First-principles data

rev-vdW-DF2 gives CH3CH(CH3)OH adsorbed on W(110) a smallest bond length between O of the adsorbate and W of the surface of 2.23 Å, a d(C–C) in the adsorbate of 1.51 Å and a C–O bond length in the adsorbate of 1.48 Å.